1. Ca2Cu2Te3 [R-3m, rhombohedral]: DFT-r2SCAN formation energy -1.07 eV/atom
2. LuNiO2 [C2/m]: r2SCAN+U net magnetization 0.00 μ_B/atom
3. Pb2InGaTe5 [I4/mmm, tetragonal]: r2SCAN+rVV10 net magnetization 0.00 μ_B/atom
4. BaMn2N2 [P3, trigonal]: DFT-r2SCAN formation energy -0.64 eV/atom
5. NaCu2VO4 [I-42m], (101) surface: r2SCAN+U+rVV10 ionization energy 4.52 eV
6. MgSe [P-43m]: r2SCAN+rVV10 crystallographic density Dx 3.02 g/cc, E_hull (compound itself excluded from the hull) 182 meV atom⁻¹, energy of cohesion 3.55 eV/atom; vs experiment: MgSe (cubic): density 4.2 g/cm³; MgSe (phase not stated): cohesive energy 662 kJ/mol, or 3.43 eV per atom (heats of formation)
7. RuAs4 [I222, orthorhombic], spin polarisation off: r2SCAN+rVV10 V/N 20.4 Å3/atom
8. Mn3PdF8 [R-3]: DFT-HSE06 formation energy -2.51 eV/atom